Computed values

1. Mg₃Co₄Si₄ (I4̄3m, #217): DFT (r2SCAN) E_form -0.3 eV/atom
2. Sr2TeBr2 (R-3m): MACE-MPA-0+D3(BJ) (machine-learned potential) E_form -2.1 eV/atom
3. SrCaAuCu (Amm2, #38): hybrid DFT (HSE06) (remark: doubtful: it includes the strain energy of another functional's geometry) E_form -0.4 eV/atom
4. HfPtSi (P6̄2m, #189): PET-OMAD-S (machine-learned potential) E_form -1.1 eV/atom
5. Fr2K4I4BrCl (Cm): DFT (PBEsol) E_form -1.7 eV/atom
6. Au₂SiSe₃ (Imm2, #44): hybrid DFT (HSE06) E_form -0.1 eV/atom
7. ScZn2Al (P4/mmm): DFT (LDA) E_form -0.4 eV/atom
8. SnPt₃Te₈ (C2/m, #12): r2SCAN+D3(BJ)-ATM E_form -0.4 eV/atom
9. ordered Mg₀.₅Hg₀.₅SnAs₀.₅P₁.₅ (P1, #1): SCAN (remark: doubtful: it includes the strain energy of another functional's geometry) E_form -0.2 eV/atom
10. Ge₂SiN₄ (R3m, #160): DFT (LDA) (remark: doubtful: it includes the strain energy of another functional's geometry) E_form -0.8 eV/atom
11. RuNiRh (I4mm, #107): hybrid DFT (HSE06) (remark: doubtful: it includes the strain energy of another functional's geometry) E_form 0.2 eV/atom
12. ordered Ga₀.₄In₀.₄Al₀.₂N (R3̄m, #166): DFT (PBEsol) E_form -0.2 eV/atom
13. TaW2Ti2 (I4/mmm): r2SCAN+SOC E_form 0.0 eV/atom
14. CoAlSi (F4̄3m, #216): MACE-MPA-0 (machine-learned potential) E_form -0.4 eV/atom
15. ordered Cd₀.₂₅Mg₀.₅Zn₀.₂₅Se₀.₂₅Te₀.₇₅ (Amm2, #38): hybrid DFT (HSE06) E_form -0.9 eV/atom
16. LaNbO4 (P2/c): DFT (r2SCAN) E_form -3.4 eV/atom